First-principles data

* short-circuited Pt(111)/Hf0.5Zr0.5O2(111)/Pt(111) capacitor with the film in the ferroelectric Pca2_1 phase, 6 cation planes thick, ordered alloy, fcc Pt strained to fit the film, abrupt single-domain model, polarization counted from cubic fluorite, with Al in place of all the outermost cations and 1/2 O removed for each outermost cation at its top interface, polarized away from the top interface: r²SCAN+rVV10 (remark: not checked against measurements) mean out-of-plane polar cation–anion displacement δ_z in the bulk crystal 0.17 Å
* orthorhombic (Pca2_1) Hf0.5Zr0.5O2(001) ferroelectric capacitor with W(110) electrodes at zero bias, 8 cation planes thick, ordered alloy, bcc W strained to fit the film, abrupt single-domain model, polarization counted from cubic fluorite, with Ru in place of the metal of the electrode's first plane at its top interface, polarized toward the top interface: r²SCAN+rVV10 (remark: not checked against measurements) mean out-of-plane polar cation–anion displacement δ_z in the bulk crystal 0.29 Å
* (001)-oriented polar orthorhombic Hf0.5Zr0.5O2 (space group Pca2_1) between short-circuited titanium-terminated TiN(111) electrodes, 8 cation planes thick, ordered alloy, rock-salt TiN strained to fit the film, abrupt single-domain model, polarization counted from cubic fluorite, with Pt in place of the metal of the electrode's first plane at its top interface, polarized toward the top interface: r²SCAN+rVV10 (remark: not checked against measurements) mean out-of-plane polar cation–anion displacement δ_z in the bulk crystal 0.29 Å
* short-circuited bottom SrRuO3(001) (SrO-terminated) / tetragonal P4mm BaTiO3(001) / top Al(001) capacitor, 17 cation planes thick, ending in TiO2, cubic perovskite SrRuO3 and fcc Al strained to fit the film, abrupt single-domain model, polarized away from the top interface: r²SCAN+rVV10 (remark: not checked against measurements) mean out-of-plane polar cation–anion displacement δ_z in the bulk crystal 0.14 Å
* short-circuited Au(001)/PbTiO3(001)/Au(001) capacitor with a tetragonal P4mm film, 16 cation planes thick, ending in TiO2 below and PbO above, fcc Au strained to fit the film, abrupt single-domain model, polarized toward the top interface: r²SCAN+rVV10 (remark: not checked against measurements) mean out-of-plane polar cation–anion displacement δ_z in the bulk crystal 0.41 Å
* orthorhombic (Pca2_1) Hf0.5Zr0.5O2(001) ferroelectric capacitor with Pd(110) electrodes at zero bias, 8 cation planes thick, ordered alloy, fcc Pd strained to fit the film, abrupt single-domain model, polarization counted from cubic fluorite: r²SCAN+rVV10 (remark: not checked against measurements) mean out-of-plane polar cation–anion displacement δ_z in the bulk crystal 0.29 Å
* TiC/Ga0.67Sc0.33N/TiC stack in short circuit ((0001)-oriented wurtzite film, Ti-terminated (111) electrodes), 8 cation planes thick, ordered alloy with zigzag chains of the rarer cation, rock-salt TiC strained to fit the film, single domain: r²SCAN+rVV10 (remark: not checked against measurements) mean out-of-plane polar cation–anion displacement δ_z in the bulk crystal 0.58 Å
* ZrN/Zn0.67Mg0.33O/ZrN stack in short circuit ((0001)-oriented wurtzite film, Zr-terminated (111) electrodes), 8 cation planes thick, ordered alloy with zigzag chains of the rarer cation, rock-salt ZrN strained to fit the film, single domain: r²SCAN+rVV10 (remark: not checked against measurements) mean out-of-plane polar cation–anion displacement δ_z in the bulk crystal 0.61 Å
* a shorted capacitor of polar (Pca21) Hf0.5Zr0.5O2 (001) between Si-ended CoSi2(001) electrodes, 8 cation planes thick, ordered alloy, fluorite-type CoSi2 strained to fit the film, abrupt single-domain model, polarization counted from cubic fluorite, with 1/2 O removed for each outermost cation at its top interface, polarized away from the top interface: r²SCAN+rVV10 (remark: not checked against measurements) mean out-of-plane polar cation–anion displacement δ_z in the bulk crystal 0.29 Å